Computed values

LDA gives TiTaSi (P4/nmm) an average DOS within approximately ±0.2 eV of the Fermi level of 0.601 states/eV per atom.